DFT results

formula & space group & method & Pugh ratio (K/G) & longitudinal wave speed c$_{L}$ [km/s] & v$_{t}$ [km/s] & average sound speed v$_{avg}$ [km/s] & Debye temperature [K] & κ$_{L}$,min [W/(m·K)] \\
\hline
RbTaI$_{6}$ & #216 & r²SCAN+rVV10 & 2.39 & 1.96 & 1.02 & 1.14 & 95 & 0.18 \\